1. SrPbCl4 in P4/mmm, tetragonal: DFT-r2SCAN formation energy -2.1 eV/atom
2. BaSrLaCa3 in I4/mmm, tetragonal: DFT-HSE06 formation energy 0.1 eV/atom
3. W2MnCr3 in Amm2: MACE-MPA-0 (machine-learned potential) formation energy 0.1 eV/atom
4. ScAuPtZn in F-43m: DFT-PBEsol formation energy -0.8 eV/atom
5. LiScAuGa in F-43m, cubic: RPA@r2SCAN formation energy -0.6 eV/atom
6. NiAs-type SnCu: DFT-HSE06 (remark: doubtful: it includes the strain energy of another functional's geometry) formation energy 0.0 eV/atom
7. ordered Hf1.5Zr0.5In in P-3m1, trigonal: DFT-HSE06 formation energy -0.2 eV/atom
8. Cs6OSe2 in P-3m1, trigonal: DFT-PBEsol formation energy -1.1 eV/atom
9. Mg5Au3 in Cmmm, orthorhombic: TM (remark: doubtful: it includes the strain energy of another functional's geometry) formation energy -0.4 eV/atom
10. Y4NO3 in Pm-3m, cubic: SevenNet-0 (machine-learned potential) formation energy -2.5 eV/atom
11. LiNiP in P4/nmm: revTPSS (remark: doubtful: the cell isn't fully relaxed) formation energy -0.6 eV/atom
12. ScTiAl6 in P-6m2, hexagonal: r2SCAN+D3(BJ) formation energy -0.4 eV/atom
13. NaLi2TaO4 in C2/m: DFT-PBEsol formation energy -2.4 eV/atom
14. Si3GeSn2 in P3m1, trigonal: r2SCAN-L formation energy 0.1 eV/atom
15. Pt3S4O2 in R3, rhombohedral: rVV10 formation energy -0.5 eV/atom
16. TaTiGe2 in P2/m, monoclinic: DFT-PBEsol formation energy -0.4 eV/atom
17. Ba2AuBi in Fm-3m: DFT-PBEsol formation energy -0.9 eV/atom
18. Zr2Ni2AlSb in I-42d, tetragonal: DFT-PBEsol formation energy -0.7 eV/atom
19. ordered SrZn0.5Cd1.5AlSi in C2, monoclinic: SG4 formation energy -0.3 eV/atom
20. RbBiSeTe in R3m: DFT (LDA) formation energy -0.7 eV/atom
21. Y6Ge3SeS2 in C2/m, monoclinic: DFT-r2SCAN formation energy -1.7 eV/atom
22. SrTa2S4O2 in C2: MACE-MPA-0 (machine-learned potential) formation energy -1.8 eV/atom
23. SrZnSO5 in C2/c, monoclinic: r2SCAN+D3(BJ)-ATM formation energy -1.6 eV/atom
24. AgPd5Al4 in P4/mmm: vdW-DF3-opt1 (remark: doubtful: it includes the strain energy of another functional's geometry) formation energy -0.8 eV/atom